Simulation summary

According to PET-OMat-S (machine-learned potential), a 2D form of RhO2 (biaxial strain ε_∥ = +2%) has an E_strained − E_unstrained of 10.58 meV atom⁻¹ and a mean in-plane stress (σ_xx + σ_yy)/2 (negative in compression) of 3.002 N/m.
According to r²SCAN, a sheet of GeTe (-0.5% biaxial strain in its plane) has an E_strained − E_unstrained of 0.408 meV atom⁻¹ and a mean in-plane stress (σ_xx + σ_yy)/2 (negative in compression) of -0.243 N/m.
According to PBE+D3(BJ), NbMo3S8 in Imm2, No. 44 (uniaxial [100] strain of -2.4%, laterally clamped) has an E_strained − E_unstrained of 7.761 meV atom⁻¹ and a uniaxial stress (tension positive) of -5.742 GPa.
According to SevenNet-0 (machine-learned potential), FePtPdNi in Pmmm, No. 47 ((010) plane strained biaxially by -3.6%) has an E_strained − E_unstrained of 16.05 meV atom⁻¹ and an average in-plane stress (tensile positive) of -5.705 GPa.
At the MACE-MPA-0 (machine-learned potential) level, CdZn3O4 in P3m1, No. 156 ((0001) biaxial strain, ε_∥ = +1.5%, ε_⊥ = 0) shows an E_strained − E_unstrained of 4.507 meV atom⁻¹ and an average in-plane stress (tensile positive) of 3.471 GPa.
At the PET-OMat-S (machine-learned potential) level, CaSnPbCl6 in P312 (+2.4% biaxial strain in the (0001) plane) shows an E_strained − E_unstrained of 3.582 meV atom⁻¹ and an average in-plane stress (tensile positive) of 0.767 GPa.
At the GFN1-xTB (tight binding) level, In2GaAlP4 in I-4, No. 82 ((100) plane strained biaxially by -2%) shows an E_strained − E_unstrained of 5.877 meV atom⁻¹ and an average in-plane stress (tensile positive) of -2.010 GPa.
According to non-SCC DFTB (tight binding), SiO2 in C2/c (+1.6% biaxial strain in the (010) plane) has an E_strained − E_unstrained of 2.225 meV atom⁻¹ and an average in-plane stress (tensile positive) of 1.583 GPa.
At the rigid-ion Morse (force field) level, Ba2TiSnO6 in P4/mmm, No. 123 (under uniaxial strain of +2.4% in the [001] direction) shows an E_strained − E_unstrained of 4.039 meV atom⁻¹ and a uniaxial stress (tension positive) of 3.905 GPa.
At the PBE+SOC level, rocksalt SnTe ((110) biaxial strain, ε_∥ = +2%, ε_⊥ = 0) shows an E_strained − E_unstrained of 7.475 meV atom⁻¹ and an average in-plane stress (tensile positive) of 1.674 GPa.
At the PET-MAD-S 1.6 (machine-learned potential) level, a 2D form of BiSb3Se2Te4 (uniaxial Δa/a_0 = +0.5%, with a the shortest lattice vector) shows an E_strained − E_unstrained of 0.124 meV atom⁻¹ and a uniaxial membrane stress (negative in compression) of 0.256 N/m.
At the SevenNet-0 (machine-learned potential) level, TiO2(B) in C2/m, No. 12 (under uniaxial strain of +3.6% in the [010] direction) shows an E_strained − E_unstrained of 9.478 meV atom⁻¹ and a uniaxial stress (tension positive) of 6.894 GPa.
At the r²SCAN level, Y3TiO6 in P-62m, No. 189 ((0001) biaxial strain, ε_∥ = +2%, ε_⊥ = 0) (remark: doubtful) shows an E_strained − E_unstrained of 8.737 meV atom⁻¹.
According to GGA-PBEsol, Hf3P2S3 in P-62m, No. 189 (under uniaxial strain of +3.6% in the [11-20] direction) (remark: doubtful) has an E_strained − E_unstrained of 14.16 meV atom⁻¹.
At the DFT-LDA level, Ti3Al in P63/mmc (+2.4% shear strain between [0001] and [1-100]) shows an E_strained − E_unstrained of 1.690 meV atom⁻¹ and a shear stress τ of 1.458 GPa.
According to PET-OMat-S (machine-learned potential), a 2D form of SnS (biaxial strain ε_∥ = -1.5%) has an E_strained − E_unstrained of 2.973 meV atom⁻¹ and a mean in-plane stress (σ_xx + σ_yy)/2 (negative in compression) of -0.757 N/m.
At the r²SCAN level, ZrSiO4 in P4/nbm, No. 125 (shear strain of +4.5% between the [100] and [001] directions) shows an E_strained − E_unstrained of 7.642 meV atom⁻¹ and a shear stress τ of 5.528 GPa.
According to GGA-PBE, a 2D form of Sb2Se2Te (biaxial strain ε_∥ = +3%) has an E_strained − E_unstrained of 12.48 meV atom⁻¹ and a mean in-plane stress (σ_xx + σ_yy)/2 (negative in compression) of 2.263 N/m.
According to GGA-PBEsol, Hg5SeTe4 in Cm, No. 8 ((001) plane strained biaxially by -0.5%) has an E_strained − E_unstrained of 0.273 meV atom⁻¹ and an average in-plane stress (tensile positive) of -0.256 GPa.
At the GGA-PBEsol level, Sb4TeSe in P-3m1, No. 164 (under uniaxial strain of +0.75% in the [0001] direction) shows an E_strained − E_unstrained of 0.078 meV atom⁻¹ and a uniaxial stress (tension positive) of 0.268 GPa.
At the WC level, Al2SbAs in R3m, No. 160 ((0001) plane strained biaxially by -1.6%) (remark: doubtful: it includes the strain energy of another functional's geometry) shows an E_strained − E_unstrained of -2.296 meV atom⁻¹.
At the rigid-ion Morse (force field) level, Ba2ZrSnO6 in P4/mmm (+1.2% biaxial strain in the (001) plane) shows an E_strained − E_unstrained of 4.456 meV atom⁻¹ and an average in-plane stress (tensile positive) of 4.018 GPa.
According to DFT-LDA, BaSrTi2O6 in Fm-3m, No. 225 ((001) plane strained biaxially by +1.5%) (remark: doubtful) has an E_strained − E_unstrained of 6.099 meV atom⁻¹.
At the vdW-DF-cx level, ZnSiN2 in P3m1 (+1.5% biaxial strain in the (0001) plane) shows an E_strained − E_unstrained of 5.295 meV atom⁻¹ and an average in-plane stress (tensile positive) of 5.323 GPa.
According to PET-OMat-S (machine-learned potential), Pt3NiAl4 in R3, No. 146 (under uniaxial strain of +3% in the [11-20] direction) has an E_strained − E_unstrained of 7.664 meV atom⁻¹ and a uniaxial stress (tension positive) of 5.607 GPa.
According to r²SCAN, InAlN2 in Cm, No. 8 ((100) biaxial strain, ε_∥ = +2.4%, ε_⊥ = 0) has an E_strained − E_unstrained of 17.73 meV atom⁻¹ and an average in-plane stress (tensile positive) of 8.979 GPa.
According to PET-OMat-S (machine-learned potential), GeSiO4 in P21, No. 4 (shear strain of +0.75% between the [001] and [010] directions) has an E_strained − E_unstrained of 0.162 meV atom⁻¹ and a shear stress τ of 0.427 GPa.
At the GGA-PBEsol level, LaAgW2O8 in C2/m, No. 12 ((001) plane strained biaxially by -1%) shows an E_strained − E_unstrained of 1.147 meV atom⁻¹ and an average in-plane stress (tensile positive) of -1.147 GPa.
According to GGA-PBEsol, Ta3VO10 in Amm2 (+4.5% shear strain between [001] and [100]) has an E_strained − E_unstrained of -0.750 meV atom⁻¹ and a shear stress τ of -0.087 GPa.
At the GGA-PBEsol level, HfNiGe in F-43m (-1% biaxial strain in the (001) plane) shows an E_strained − E_unstrained of 3.185 meV atom⁻¹ and an average in-plane stress (tensile positive) of -3.126 GPa.
According to MACE-MPA-0 (machine-learned potential), KLiTa2O6 in Pmm2 (+1.6% uniaxial strain along [010], other dimensions held) has an E_strained − E_unstrained of 3.259 meV atom⁻¹ and a uniaxial stress (tension positive) of 4.928 GPa.
At the PET-MAD-S 1.6 (machine-learned potential) level, Ti5Se4 in I4/m, No. 87 ((001) plane strained biaxially by +1.5%) shows an E_strained − E_unstrained of 4.545 meV atom⁻¹ and an average in-plane stress (tensile positive) of 2.594 GPa.